α-aluminum oxide, V_O–V_O, charge +1, spin 1/2, about Ci symmetry, nucleus: Al with 4 O at 1.85 to 1.97 Å, 3.27 Å from the atom with the most spin, mean of 2 alike / HSE06 hybrid DFT (remark: the isotropic part lacks core polarization) / smallest-magnitude principal value of the ²⁷Al hyperfine tensor -72.8 MHz / intermediate-magnitude principal value of the ²⁷Al hyperfine tensor -98.0 MHz / largest-magnitude principal component of A(²⁷Al) -112 MHz
wurtzite AlN (space group P63mc), N on Al's site, charge +3, spin 1/2, about Cs symmetry, nucleus: Al with 4 N at 1.87 to 1.91 Å, 1.91 Å from the atom with the most spin / HSE06 hybrid DFT (remark: the isotropic part lacks core polarization) / smallest-magnitude principal value of the ²⁷Al hyperfine tensor -22.0 MHz / intermediate-magnitude principal value of the ²⁷Al hyperfine tensor -26.0 MHz / largest-magnitude principal component of A(²⁷Al) -26.9 MHz